GaSbO4 (P21/c) by r2SCAN+rVV10 with independent particles and HSE06's gap, at 589 nm => birefringence at 589 nm, if that lies below the direct gap 0.088, refractive index at 589 nm, if that lies below the direct gap 1.97
GaInNa2Te4 (I-4) by r2SCAN+rVV10 => density 4.39 g/cm³, energy above competing phases 24 meV/atom, cohesive energy 2.94 eV/atom
TiSiAs (P4/nmm) by r²SCAN => net magnetic moment 0.00 μB/atom
B2 RuV by r2SCAN+rVV10 => frequency of ⁵¹V's highest NQR line 0.00 MHz
NiSrSb (P-6m2), wavelength: 633, thickness: 10 by r²SCAN => chroma C* 27, share of sunlight that a flat surface absorbs 53 %, transmittance of daylight through a film 10 nm thick 52 %, width of the hyperbolic range of photon energy 0.35 eV, contrast of the reflectance between polarisations at 633 nm 12 points
Cs3BiO3 (P213) by r2SCAN+rVV10 => formation energy -1.55 eV/atom
GaFeTl2Se4 (I-42m) by HSE => calculated band gap 1.07 eV
NbSF3 (Imm2) by r²SCAN => electronic permittivity by r2SCAN 2.97
ScO(OH) (R3m) by a switching path (energies and Berry phases in r2SCAN+rVV10) => ideal switching field 14.6 MV/cm
LuN6 (P63/m) by r²SCAN => volume 15.4 Å³/atom
Ac2RuZn (P4/mmm) by r²SCAN => volume 27.5 Å³/atom
CsRuCuAs2 (I-4m2), compare: mixture by BEEF-vdW => formation energy in BEEF-vdW -0.263 eV per atom, spread of the formation energy over BEEF-vdW's ensemble 0.113 eV per atom, spread of the energy above the mixture of its competing phases 32 meV per atom, share of the ensemble in which it lies below the mixture of its competing phases 1 %